formula; symmetry; case; theory; remark; result
Si-terminated C49-TiSi2(021) (unit cell with a < c < b) with an adsorbed layer of SiH3; -; periodic surface cell of 1.36 square nanometres; rev-vdW-DF2; "not checked against measurements; at best metastable in rev-vdW-DF2"; mean formation energy per adsorbate at 7.4 per nm², against SiH4(g) and H2(g) -0.46 eV
unsupported 6-cation-layer Hf0.5Zr0.5O2 (001) slab cleaved from the monoclinic P21/c phase; -; Hf/Zr/Hf/Zr plane sequence, bare faces; r2SCAN+rVV10; not checked against measurements; "average bond length d_avg in cation layer 1 counted from the side where the vacuum level is higher 2.061 Å; average bond length d_avg in cation layer 2 counted from the side where the vacuum level is higher 2.123 Å; average bond length d_avg in cation layer 3 counted from the side where the vacuum level is higher 2.129 Å; average bond length d_avg in cation layer 4 counted from the side where the vacuum level is higher 2.129 Å; average bond length d_avg in cation layer 5 counted from the side where the vacuum level is higher 2.121 Å; average bond length d_avg in cation layer 6 counted from the side where the vacuum level is higher 2.061 Å"
amorphous 1:1:2 indium-gallium-zinc oxide; -; "O atom (bonded to 1 In and 3 Zn; to 1 In and 2 Zn without the defect; 2.60 Å from the defect) at interstitial H (charge -1; as H on metal; nearest metals Zn at 1.7 Å, In at 1.9 Å, Zn at 2.3 Å, Zn at 2.9 Å and Ga at 3.1 Å)"; r2SCAN meta-GGA; "such values missed their lab check; a learned potential made the glass; usually not the lowest form at this charge; includes a lasting rearrangement of the glass"; "¹⁷O C_Q 1.57 MHz; quadrupole asymmetry parameter η 0.59"
monocation [In(C2H4NO2)2(H2O)2]⁺ in water solution; -; "octahedral, singlet, ligand bound by 2 amine N and 2 carboxyl O; ligand, in any protonation state: glycinate"; B3LYP-D4/C-PCM with 12 explicit outer waters; -; "mean coordination bond length ⟨In–O(carboxyl)⟩ 2.210 Å; mean indium–amine nitrogen bond length 2.234 Å; mean In–O(H2O) bond length 2.236 Å; number of hydrogen bonds donated to outer-sphere water molecules 7; number of hydrogen bonds donated to the solute by outer-shell water molecules 6"
amorphous 1:3:6 indium-gallium-zinc oxide; -; "Ga atom (neighbours O at 1.85, 1.85 and 1.88 Å; nearest metal Zn at 2.79 Å; 1.74 Å from the defect) with the most spin in its sphere at an O vacancy (charge +1; the missing O was bonded to 1 Ga and 2 Zn; nearest metals Zn at 1.7 Å, Ga at 1.7 Å, Zn at 2.3 Å, Zn at 2.6 Å and Ga at 3.3 Å)"; HSE06 on r2SCAN geometries; "a learned potential made the glass; this form is never the stable one in HSE06"; "s-channel spin population in the atom's projector augmented-wave sphere 0.083 electrons; l = 1 projected spin population in the atom's PAW augmentation sphere 0.107 electrons; d contribution to the atomic spin moment inside the PAW sphere 0.009 electrons"
the reaction CH3CH2C* → CH3CHC* + H* on Rh(211); -; -; optB88-vdW//rev-vdW-DF2; the same calculation in rev-vdW-DF2 missed its lab check; forward activation barrier from the adsorbed reactant 0.67 eV
monoclinic Ga2O3; -; interstitial tungsten (W_i); r2SCAN meta-GGA; "the spin is unsure; a lower state may be missing"; "W site-projected magnetic moment inside the PAW augmentation sphere, defect charge +4 1.70 μB; W site-projected magnetic moment inside the PAW augmentation sphere, defect charge +3 0.90 μB; W site-projected magnetic moment inside the PAW augmentation sphere, defect charge +2 1.61 μB"
pair of neutral Ti and Zr atoms in vacuum; -; state: lowest found, energy reference: free atoms; scalar-relativistic r2SCAN; not checked against measurements; "potential energy of interaction with the atoms 0.25 Å apart 9227.8 eV; potential energy of interaction with the atoms 0.3 Å apart 6110.9 eV; potential energy of interaction with the atoms 0.35 Å apart 4169.1 eV; potential energy of interaction with the atoms 0.4 Å apart 2870.0 eV; potential energy of interaction with the atoms 0.45 Å apart 2051.0 eV; potential energy of interaction with the atoms 0.5 Å apart 1510.3 eV"
vacancy-compensated P21/c ZrO2 with 12.5 cation% La and 3.12% of the O sites empty (dopants filling adjacent cation layers in sequence, layer normal along c of the polar phase); -; relaxed lattice, Zr28La4O62 simulation cell; HSE06 hybrid DFT; not checked against measurements; average high-frequency dielectric constant ε_∞ 4.43
aqueous cleavage of the Si-H bond of SiH(SiH3)2-H (a cluster model of silicon) by two HF; -; 3 more waters included explicitly, 1 mol dm⁻³ etchant with its components already associated, proceeds associatively; PBE0-D3(BJ)/SMD//B3LYP-D4; "this method missed its lab check; in ωB97M-V/SMD it lies below a neighboring minimum, so is no barrier from that side"; ΔG(separated reactants → TS2) for Si–H bond cleavage with transfer of H at 25 °C 87.9 kJ mol⁻¹
monoclinic β-Ga2O3 (C2/m) with 4.17% of the Ga atoms replaced by Zr (1.6×10²¹ cm⁻³); -; periodic array of neutral dopants, site beside 6 O, at the undoped r2SCAN lattice, site symmetry m; r2SCAN meta-GGA; not checked against measurements; "mean nearest-neighbour distance of zirconium 2.091 Å; minimum nearest-neighbour distance of Zr 2.010 Å; longest bond distance from Zr to its first coordination shell 2.187 Å; distance of Zr from the ideal lattice position 0.14 Å; average nearest-neighbor distance of the replaced atom in the undoped crystal 1.998 Å; mean stress-free linear lattice strain 0.777 %"
reaction Ta((CH3)3CN)(N(CH3)2)2(NH3)* → Ta((CH3)3CN)(N(CH3)2)2(NH2)* + H* on N-terminated ε-TaN(10-11); -; -; rev-vdW-DF2; this method puts whole depositions too far uphill; reaction energy relative to isolated adsorbed species, without coadsorbate interactions -1.07 eV
gaseous SiMe(CF3); -; name: methyl(trifluoromethyl)silicon; ωB97M-V//ωB97X-D3(BJ); -; "weight of Si-centered 3p orbitals in the vertical-ionization hole orbital 47 %; weight of Si-centered 3s orbitals in the vertical-ionization hole orbital 24 %; weight of C-centered 2p orbitals in the vertical-ionization hole orbital 12 %; weight of F-centered 2p orbitals in the vertical-ionization hole orbital 6 %; weight of H-centered 1s orbitals in the vertical-ionization hole orbital 4 %; proportion of the orbital vacated on vertical ionisation lying outside the occupied shells of the free atoms 4 %"
gas-phase dissociative ionization e⁻ + Ga(allyl)Me2 → GaMe2 + allyl⁺ + 2 e⁻; -; -; B2GP-PLYP-D3(BJ)//ωB97X-D3(BJ); not checked against measurements; thermodynamic energy threshold E_thr at 0 K 10.56 eV
surface reaction Ta(CH3)3Cl2* + Al(CH3)3* ⟶ Al(CH3)3Cl* + Ta(CH3)3Cl* on the Al-terminated Al3Ta(110) slab; -; -; optB88-vdW//rev-vdW-DF2; "this method puts whole depositions too far uphill; an adsorbed state has a lower form, perhaps behind a barrier"; reaction energy relative to isolated adsorbed species, without coadsorbate interactions -1.41 eV
InGaZnO4 (amorphous, quench rate = 270 K/ps); -; Zn atom (bonded to 4 O at 1.91 to 2.00 Å), quenched structure 6, no defects; LAK on r2SCAN geometries; "such values missed their lab check; a learned potential made the glass"; C_Q (e²qQ/h) of ⁶⁷Zn -21.9 MHz
gaseous TiH3Cl; -; name: chlorotrihydridotitanium; CCSD(T)//ωB97X-D3(BJ); not checked against measurements; "vertical ionization energy 11.38 eV; adiabatic IP (cation undergoes rearrangement) 7.87 eV; vertical electron affinity 1.54 eV; adiabatic electron affinity E_ea 1.94 eV; anion vertical electron detachment energy (VEDE) 2.21 eV"
O-deficient site (V_O) with added F close to the a-HfO2/a-In2O3 interface; -; 6.5 Å into the a-In2O3 from interface 1; HSE06 hybrid DFT; "one site in one model; shallow levels aren't counted"; charge state stable throughout the band gap of amorphous In2O3 1 e
(111) surface of iridium with 25% of its fcc hollows occupied by oxygen in a 2×2 superstructure; -; "surface Ir atom (bonded to 9 Ir, and to Cl of the adsorbate; 1.2 Å below the adsorbate-free surface's top heavy atom; one of 3 alike) beside reacted TaCl5 (split into Cl4Ta (on Ir and O) and Cl (on Ir)), 0.98 nm⁻² coverage"; RPBE ΔSCF on r2SCAN+rVV10 geometries; "its lab check passed, but had no case like this; other products may be lower"; "Ir 4f7/2 core-level binding energy relative to E_F (calibrated against one experimental peak) 60.53 eV; ΔBE(Ir 4f7/2) vs. the substrate peak -0.28 eV"
WF6 adsorbed on bare Ta(110); -; coverage 0.81 per nm², intact; rev-vdW-DF2; "the same calculation in r2SCAN+rVV10 missed its lab check; at best metastable, as a reacted form is lower in r2SCAN+rVV10"; adsorption energy (negative if bound) -1.40 eV
Co(0001)-supported Ir2 cluster; -; lowest in energy among the flat-lying isomers; RPBE; -; "shortest Ir-Ir distance in the cluster 2.56 Å; nearest-neighbour distance to surface Co 2.35 Å; net atomic charge summed over the cluster, Bader method -0.74 e; cluster net spin magnetic moment from Hirshfeld analysis 2.6 μB; adhesion energy relative to the free cluster frozen in its supported geometry (positive = bound) 7.01 eV"
Pb3Pd5; C2/c, No. 15; crystal structure from r²SCAN, lattice constants ordered c < b < a; LAK + Boltzmann transport with a constant relaxation time; the same calculation in r2SCAN missed its lab check on Hall coefficients for a constant mean free path; 295 K ordinary Hall coeff. (low field, avg. over directions, − for electrons, + for holes) -0.814 ×10⁻¹⁰ m³/C
[Si(C4H5O6)(OH)3]⁰(aq); -; "tetrahedral, singlet, ligand bound by 1 alcohol O, protonated at alcohol O and carboxyl O ×2; ligand, in any protonation state: L-tartrate"; ωB97M-V/SMD//B3LYP-D4 with no outer waters; -; "Wiberg bond order from Si to the ligand's alcohol O 0.69; lowest Si–OH WBI 0.75; maximum Si–OH Wiberg bond index 0.76"
e + CoOCl → Cl + CoO+ + 2e (dissociative ionization, gas phase); -; -; PBE0-D3(BJ)//ωB97X-D3(BJ); not checked against measurements; thermodynamic energy threshold E_thr at 0 K 12.71 eV
amorphous 1:3:2 indium-gallium-zinc oxide; -; "O atom (of a hydroxyl; neighbours Zn at 2.08 Å (which has 5 O), In at 2.27 Å (6 O), In at 2.32 Å (6 O); H at 0.971 Å; 0.97 Å from the defect) at interstitial H (charge +1; as a hydroxyl; nearest metals Zn at 2.4 Å, In at 2.5 Å, In at 2.8 Å, Ga at 2.9 Å and Zn at 2.9 Å), 1 eV smearing, energy calibration from the experimental ZnO peak position"; r2SCAN with half a core hole; "such values missed their lab check; a learned potential made the glass"; "X-ray absorption onset E_onset at the O K edge (0.25 Mb criterion) 533.52 eV; O K-edge XAS intensity-weighted average energy (IWAE, 528–548 eV) 539.73 eV; photon energy of the 1st of 3 absorption maxima at the oxygen K edge 535.3 eV; position of the 2nd of 3 oxygen K-edge absorption peaks 536.6 eV; O K-edge XANES peak position (peak 3 of 3) 538.9 eV"
gas-phase dissociative ionization e⁻ + IrCp(C2H4) → IrCp⁺ + C2H4 + 2 e⁻; -; -; CCSD(T)//ωB97X-D3(BJ); not checked against measurements; thermodynamic energy threshold E_thr at 0 K 9.39 eV
H-terminated Si(111) except at the reaction site; -; reaction SiH2Cl2(g) → SiHCl2* + H* (dissociative adsorption) at two neighbouring top atoms (bare Si and bare Si), 1.15 nm² simulation cell; transition-state theory on HSE06-D3(BJ)//r2SCAN+rVV10; r2SCAN+rVV10 missed its lab check on barriers; "log10 of the number of barrier crossings per second per free site from the gas at 1 Torr, 400 °C 4.3; log10 of the number of barrier crossings per second per free site from the gas at 1 Torr, 600 °C 3.8; log10 of the number of barrier crossings per second per free site from the gas at 1 Torr, 800 °C 3.6; log10 of the number of barrier crossings per second per free site from the gas at 1 Torr, 1000 °C 3.4; log10(k/s⁻¹) from the adsorbed state at 400 °C 11.7; log10(k/s⁻¹) from the adsorbed state at 600 °C 11.8"
cubic diamond (C); -; substitutional silver impurity (AgC), 1×10^20 uncharged defects per cm³, each with 3 unpaired electrons; HSE06 (partly with r2SCAN force constants) + T-matrix and Boltzmann transport; "the same calculation in r2SCAN missed its lab check; leaves out scattering by the defect's spin or reorientation; from a small supercell, whose images affect the defect strongly"; "average mass-only phonon-defect scattering rate at 4 THz 4.3 ns⁻¹; average mass-only phonon-defect scattering rate at 6 THz 59 ns⁻¹; average mass-only phonon-defect scattering rate at 8 THz 840 ns⁻¹; average mass-only phonon-defect scattering rate at 12 THz 130 ns⁻¹; average mass-only phonon-defect scattering rate at 16 THz 64 ns⁻¹; average mass-only phonon-defect scattering rate at 24 THz 75 ns⁻¹"
gaseous InMe(OH)2; -; name: dihydroxo(methyl)indium; binary-encounter-Bethe (BEB) theory on Hartree-Fock orbitals with an ωB97M-V threshold; not checked against measurements; "peak electron-impact TICS 10.2 Å²; electron energy at the ionization cross section maximum 88 eV"
OH-terminated amorphous Al2O3 (7.2 OH nm⁻²); -; reaction O-H* + Ta(NMe2)5 → O-Ta(NMe2)4* + HNMe2 (Ta(NMe2)5 = pentakis(dimethylamido)tantalum), 1.11 nm² periodic slab model; HSE06-D3(BJ)//r2SCAN+rVV10; "r2SCAN+rVV10 missed its lab check on barriers; crowded by its periodic images; includes a rearrangement of the surface; one patch of a glass that a learned potential made; other bonds change too; the slab has a lower form"; activation barrier from the adsorbed state 0.31 eV
otherwise clean GaP(001) with the (2×4) mixed-dimer reconstruction; -; "reaction PH3(g) + CH3* → PH2* + CH4(g) (exchange with a surface group; the molecule's H atom bonds to the surface group's C atom, and the rest of the molecule stays on the surface) at a surface Ga atom, neighbouring P capped by H, 2.36 nm² simulation cell"; r2SCAN+rVV10; not checked against measurements; "adsorption energy before reaction (negative if bound) -0.67 eV; ΔE_rxn from the separated reactants to the separated products -0.87 eV; product-complex energy relative to the separated reactants (products adsorbed, not yet desorbed) -1.00 eV; energy cost of desorbing the gaseous product from the surface 0.13 eV"
GaAs; F-43m, No. 216; constant hydrostatic P = 4 GPa, tension ∥ [100], other σ_ij relaxed, σ and ε referenced to the state under P alone; HSE06 on r2SCAN geometries; on a coarse k-mesh that may miss the band edges; band gap at the r2SCAN maximum stress 0.00 eV